First-principles data

* loss of one Cl atom from adsorbed Al(CH2CHCH2)Cl2 to the Al/Ir-terminated IrAl(110) surface, leaving Al(CH2CHCH2)Cl* and Cl*: RPBE//rev-vdW-DF2 Ea from the adsorbed reactant 0.23 eV, ETS relative to the gas-phase reactant -1.18 eV
* AlH(acac)(ads) → AlH(ads) + acac(ads) on Co(0001), acac: acetylacetonate: rev-vdW-DF2 (remark: this method missed its lab check) Ea from the adsorbed reactant 1.50 eV
* reaction Ir(cod)* → Ir(cyclo[CCH2CH2CHCHCH2CH2CH])* + H* on Ir(111), cod: 1,5-cyclooctadiene: r2SCAN+rVV10//rev-vdW-DF2 (remark: the same calculation in rev-vdW-DF2 missed its lab check) Ea from the adsorbed reactant 0.57 eV
* reaction Ru(EtCp)(dmpd)* → Ru(cyclo[C(CHCH3)CHCHCHCH])(dmpd)* + H* on Ru(0001) precovered with 0.6 (EtCp) per nm², 1.59 nm² cell, dmpd: 2,4-dimethylpentadienyl: r2SCAN+rVV10//rev-vdW-DF2 (remark: the same calculation in rev-vdW-DF2 missed its lab check on clean surfaces' barriers) Ea from the adsorbed reactant 0.32 eV, coverage-induced shift of the transition-state energy from its clean-surface value, both relative to the gas phase 0.35 eV
* loss of one H atom from adsorbed CH3CC to the Ni(111) surface, leaving CH2CC* and H*: optB88-vdW//rev-vdW-DF2 (remark: the same calculation in rev-vdW-DF2 missed its lab check) Ea from the adsorbed reactant 0.87 eV
* cleavage of oxygen from surface-bound MoO2Cl2, with MoOCl2 and O both staying adsorbed, on Mo3Si(110) terminated by silicon: RPBE//rev-vdW-DF2 (remark: it probably has a faster way to split) Ea from the adsorbed reactant 0.55 eV, ETS relative to the gas-phase reactant -0.42 eV
* dissociation step *CHCHC → *CHC + *CH on the (321) facet of Mo: r2SCAN+rVV10//rev-vdW-DF2 (remark: the same calculation in rev-vdW-DF2 missed its lab check) Ea from the adsorbed reactant 0.95 eV
* fragmentation of surface-bound SiCl2N(C(CH3)(NCH(CH3)2))(CH(CH3)2) into the adsorbates N,N'-diisopropylacetamidinate and SiCl2 on the cobalt/silicon-terminated (100) face of CoSi, iPr-amd: N,N'-diisopropylacetamidinate: RPBE//rev-vdW-DF2 Ea from the adsorbed reactant 0.12 eV
* ligand dissociation step on Al-terminated gamma-TiAl(110) (Al(CH3CH(CH3)O)(C2H5)* → Al(C2H5)* + CH3CH(CH3)O*): rev-vdW-DF2 (remark: this method missed its lab check) Ea from the adsorbed reactant 0.52 eV
* the reaction CH3NC(CH2)NCH3* → CH3NC(CH2)NCH2* + H* on Si-terminated MnP-type RhSi(011) (axes b < a < c): r2SCAN+rVV10//rev-vdW-DF2 (remark: the same calculation in rev-vdW-DF2 missed its lab check) Ea from the adsorbed reactant 1.02 eV
* the reaction SiH4* → SiH3* + H* on Si-terminated C54-TiSi2(111) precovered with 17.6 Ti per nm², 1.36 nm² cell: r2SCAN+rVV10//rev-vdW-DF2 (remark: the same calculation in rev-vdW-DF2 missed its lab check on clean surfaces' barriers; may include the slab's own magnetism; an adsorbed state may be short-lived; it may split as it lands; the program warned about an electronic state; the saddle is mainly another motion than the bond's breaking) Ea from the adsorbed reactant 0.02 eV
* the reaction IrF5* → IrF4* + F* on Si-terminated IrSi(011) (axes b < a < c): RPBE//rev-vdW-DF2 Ea from the adsorbed reactant 0.13 eV